- LaScIn in P4/nmm, no. 129, Cd at the In position (CdIn), substituted fraction x = 1/8: HSE06 hybrid DFT density of states within about 0.4 eV of the Fermi level 0.942 states/eV per atom
- Ti$_4$Zn in I4/mmm, no. 139, neutral Ti monovacancy (VTi) (next to 12 Ti), 25 atoms per supercell: HSE06 hybrid DFT density of states within about 0.4 eV of the Fermi level 0.738 states/eV per atom
- MoTiBa2O6 in I4/mmm, O-site Cl, site fraction 1/18: GGA-PBEsol density of states within about 0.4 eV of the Fermi level 0.371 states/eV per atom
- Ba$_2$Ag$_4$BiAs$_3$ in P$\bar{4}$m2, no. 115, neutral Bi antisite on the As site (BiAs) (5-fold site), 30 atoms per supercell: BEEF-vdW density of states within about 0.4 eV of the Fermi level 0.295 states/eV per atom
- IrRhCo$_2$Al$_4$ in P4/mmm, no. 123: r2SCAN meta-GGA (remark: doubtful) density of states within about 0.4 eV of the Fermi level 0.230 states/eV per atom, spin polarisation near the Fermi level 28.66 %, largest spin moment on one atom 0.886 μB, energy of mixing from RhCoAl2 and IrCoAl2 in the P4/mmm structure 1.459 meV/atom
- MgSc2Al9 in P4/mmm, neutral Mg-on-Sc antisite, 48-atom cell: OFR2 density of states within about 0.4 eV of the Fermi level 0.369 states/eV per atom
- TaS$_2$ in R$\bar{3}$m, no. 166, Ru at the Ta position (RuTa), doped with 25% ruthenium: TM density of states within about 0.4 eV of the Fermi level 0.531 states/eV per atom, spin polarisation near the Fermi level -11.32 %, net spin moment of the cell 1.756 μB, largest spin moment on one atom 1.200 μB
- Y$_4$InSnC$_2$ in P$\bar{6}$m2, no. 187, neutral In self-interstitial (In$_{\mathrm{i}}$), 32 atoms per supercell: r2SCAN meta-GGA density of states within about 0.4 eV of the Fermi level 0.371 states/eV per atom
- Zr$_3$TiTe$_8$ in R$\bar{3}$m, no. 166: r²SCAN+SOC (remark: doubtful) density of states within about 0.4 eV of the Fermi level 0.322 states/eV per atom
- BaSrCo$_4$O$_6$ in C2/m, no. 12: BEEF-vdW density of states within about 0.4 eV of the Fermi level 0.828 states/eV per atom, spin polarisation near the Fermi level -68.29 %, largest spin moment on one atom 1.391 μB
- Sc$_2$TiRh$_5$B$_2$ in P4/mbm, no. 127, Se at the B position (SeB), substituted fraction x = 1/8: r²SCAN+SOC density of states within about 0.4 eV of the Fermi level 0.317 states/eV per atom
- Hf$_4$InC$_2$As in P$\bar{6}$m2, no. 187: SCAN+rVV10 density of states within about 0.4 eV of the Fermi level 0.364 states/eV per atom
- Y$_2$Ir$_3$CoGa$_4$ in P$\bar{4}$m2, no. 115, neutral Ga monovacancy (VGa) (site 3 of 3), 30 atoms per supercell: r²SCAN+SOC density of states within about 0.4 eV of the Fermi level 0.551 states/eV per atom
- Ti$_3$GaO$_6$ in R3, no. 146: optB88-vdW density of states within about 0.4 eV of the Fermi level 0.530 states/eV per atom, spin polarisation near the Fermi level 34.87 %, largest spin moment on one atom 0.979 μB
- VF$_3$ in Pm$\bar{3}$m, no. 221, neutral F self-interstitial (F$_{\mathrm{i}}$), 32 atoms per supercell: GGA-PBEsol density of states within about 0.4 eV of the Fermi level 0.701 states/eV per atom, spin polarisation near the Fermi level 91.04 %, net spin moment of the cell 15 μB, largest spin moment on one atom 1.536 μB
- Au$_8$Ag$_3$ in C2/m, no. 12: HISS density of states within about 0.4 eV of the Fermi level 0.222 states/eV per atom